[transition-state theory on r2SCAN+rVV10] bare C54-TiSi2(001), bis(dimethylamino)dimethylsilane adsorbed, 1.57 nm² cell (remark: not checked against measurements; the slab has a lower form): Arrhenius desorption activation energy of the intact molecule at 250 °C = 1.18 eV, log10(A_des / s⁻¹) for molecular desorption at 250 °C = 19.5, base-10 logarithm of the rate constant for desorption of the intact molecule in s⁻¹ at 150 °C = 5.5, base-10 logarithm of the rate constant for desorption of the intact molecule in s⁻¹ at 250 °C = 8.2, base-10 logarithm of the rate constant for desorption of the intact molecule in s⁻¹ at 350 °C = 10.0, base-10 logarithm of the rate constant for desorption of the intact molecule in s⁻¹ at 450 °C = 11.3